Simulation summary

Compound, System, Functional, Remark, Result
"TiN (100), bare", "reaction RuCpEt(CO)2 → Ru(C5H5)(CO)2* + Et* (RuCpEt(CO)2 = dicarbonyl(cyclopentadienyl)(ethyl)ruthenium) at a full inhibitor layer of acetylacetone (enol) (bound by Hacac → C5H7O2* + ½ H2; 3.4 per nm²), 1.78 nm² surface unit cell", rev-vdW-DF2//r2SCAN+rVV10, "not checked against measurements; from a constrained structure, not a true saddle", "ΔE_TS (vs. separated reactants) 4.73 eV; change in transition-state energy on inhibition, inhibited minus uninhibited, most favourable site on each surface 4.78 eV"
amorphous HfO2 surface with an OH density of 6.7 nm⁻², "reaction O-H* + HfCp(NMe2)3 → O-Hf(C5H5)(NMe2)2* + HNMe2 (HfCp(NMe2)3 = (cyclopentadienyl)tris(dimethylamido)hafnium) at a full inhibitor layer of acetic acid (bound by AcOH + OH* → C2H3O2* + H2O; 6.7 per nm²), less one molecule per cell,, cell footprint 1.19 nm², gas pressure set to 10 Pa", transition-state theory on r2SCAN+rVV10, "not checked against measurements; a surface atom is drawn up, over an unknown barrier; from a constrained structure, not a true saddle; one patch of a glass that a learned potential made; other bonds change too; the inhibitors move aside, over an unknown barrier; the separated products may be too high; the top may be a constrained point on the way into the layer; with estimated vibrations", "log₁₀ of the net reaction rate per surface site (s⁻¹) at 150 °C, side reactions ignored -22.8; log₁₀ of the net reaction rate per surface site (s⁻¹) at 250 °C, side reactions ignored -19.8; log₁₀ of the net reaction rate per surface site (s⁻¹) at 350 °C, side reactions ignored -17.7"
clean Ru(0001) surface, "reaction HfCl4 → HfCl3* + Cl* at a full inhibitor layer of benzenethiol (bound by PhSH → C6H5S* + ½ H2; 1.9 per nm²), less one molecule per cell,, 1.57 nm² surface unit cell", r2SCAN+rVV10, not checked against measurements, "ΔE_TS (vs. separated reactants) -2.74 eV; activation energy from the adsorbed state 0.23 eV; change in transition-state energy on inhibition, inhibited minus uninhibited, most favourable site on each surface 0.08 eV; ΔE_rxn (separated reactants → adsorbed products) -2.87 eV"
amorphous SiO2 with 4.1 OH per nm², "reaction O-H* + Ir(MeCp)(chd) → O-Ir(MeCp)(chd·H)* (Ir(MeCp)(chd) = (1,3-cyclohexadiene)(methylcyclopentadienyl)iridium) at a full inhibitor layer of (dimethylamino)trimethylsilane (bound by SiMe3(NMe2) + H* → SiC3H9* + C2H7N; 2.8 per nm²), less one molecule per cell,, 1.45 nm² cell, gas at 10 Pa", transition-state theory on HSE06-D3(BJ)//r2SCAN+rVV10, "not checked against measurements; one patch of a glass that a learned potential made; the product can fall back, so it assumes a further step that takes 1 s; the slab has a lower form; with estimated vibrations", "log₁₀ of the net reaction rate per surface site (s⁻¹) at 150 °C, side reactions ignored -25.0; log₁₀ of the net reaction rate per surface site (s⁻¹) at 250 °C, side reactions ignored -23.1; log₁₀ of the net reaction rate per surface site (s⁻¹) at 350 °C, side reactions ignored -21.9"
clean W(110) surface, "reaction [C4H9S]* + Zr(NMe2)4 → NMe2* + [C4H9S]Zr(NMe2)3 (Zr(NMe2)4 = tetrakis(dimethylamido)zirconium) at a full inhibitor layer of butanethiol (bound by BuSH → C4H9S* + ½ H2; 6.1 per nm²), cell footprint 1.48 nm², gas pressure set to 10 Pa", transition-state theory on rev-vdW-DF2//r2SCAN+rVV10, "not checked against measurements; an inhibitor lifts off the surface, over an unknown barrier; from a constrained structure, not a true saddle; with estimated vibrations", base-10 logarithm of the unimolecular rate constant from the adsorbed state in s⁻¹ at 250 °C -69.2